Calculated properties

With r2SCAN on r2SCAN+rVV10 geometries, we obtain for a surface Rh atom (bonded to H and 9 Rh; level with the adsorbate-free surface's top heavy atom) beside the adsorbed product of the step SiH2Cl* → SiH2* + Cl* (earlier: SiH2Cl2 dissociates at its bond to Cl) on bare Rh(111) surface (θ = 1.01 nm⁻²) (remark: the product may have lower forms) a Bader charge of Rh (ground state) of 0.02 e and a Bader charge of Rh (with the core hole, counting its charge) of -0.10 e.